- Mn5Rh (P-62m, no. 189): DFT (PBEsol) bulk modulus 310 GPa